Simulation summary

Q: What does ωB97M-V//r2SCAN+rVV10 give for the etch step (*Br)2(*O)2HfBr2 → the surface without it + HfBr4(g) (HfBr4 leaving; once the site has reacted with 4 HBr) on clean amorphous HfO2 surface (1.19 nm² supercell) (remark: not checked against measurements; a lower path may exist; it's only for a move to another site; one patch of a glass that a learned potential made; the saddle may be that of another motion)?
A: The ΔE‡ is 0.70 eV.

Task: estimate the RPBE//r2SCAN+rVV10 result for the reaction CH3* → CH2* + H* (decomposition of an adsorbed fragment; the group's H moves to a surface Si atom that is bonded to its site, and its C atom bonds to a surface Si atom that is bonded to its site) at neighbouring atoms of two dimers in one row (Si-CH3 and Si-H) on otherwise clean Si(001)-(2×1) (cell area 2.36 nm²) (remark: r2SCAN+rVV10 missed its lab check on barriers; a state with two lone dangling bonds may have a lower, spin-polarized form).
Answer: barrier height ΔE‡ 1.82 eV and reverse barrier 1.41 eV